Simulation summary

Calculations on the reactant complex of the gas-phase protolysis MoO2Br2 + CH3CH(CH3)OH → MoO2(CH3CH(CH3)O)Br + HBr (singlet) with ωB97X-D3(BJ) yield a ΔS with respect to the free reactants at 298 K and 1 bar of -171.3 J/(mol K) and a sum of Hirshfeld charges on the atoms of the first reactant of -0.16 e.
With ωB97X-D3(BJ), we obtain for the reactant complex of the gas-phase ligand exchange AlCl3 + Al(N(CH3)2)3 → Al(N(CH3)2)Cl2 + Al(N(CH3)2)2Cl (singlet) a ΔS with respect to the free reactants at 298 K and 1 bar of -160.1 J/(mol K), a d(Al–C) of the additional bond between the reactants of 2.54 Å, a MBO of the extra Al–C bond between the two reactants of 0.24, a d(Al–H) of the additional bond between the reactants of 1.94 Å, a MBO of the extra Al–H bond between the two reactants of 0.21 and a sum of Hirshfeld charges on the atoms of the first reactant of -0.02 e.
With ωB97X-D3(BJ), we obtain for the product complex (PC) for the ligand exchange BCl₃(g) + AlH₃(g) → BHCl₂(g) + AlH₂Cl(g) (singlet) a ΔS with respect to the free reactants at 298 K and 1 bar of -128.9 J/(mol K), a d(B–Al) of the additional bond between the reactants of 2.43 Å, a MBO of the extra B–Al bond between the two reactants of 0.20, a d(B–H) of the additional bond between the reactants of 1.27 Å, a MBO of the extra B–H bond between the two reactants of 0.59 and a d(Cl–Al) of the additional bond between the reactants of 2.20 Å.
Calculations on the product-side complex along the gas-phase abstraction path from TaBr₅ + SiH₃ to TaBr₄ + SiH₃Br (doublet) with ωB97X-D3(BJ) yield a ΔS with respect to the free reactants at 298 K and 1 bar of -130.0 J/(mol K), a sum of Hirshfeld charges on the atoms of the first reactant of -0.16 e and a fragment spin population of reactant 1 of 0.99.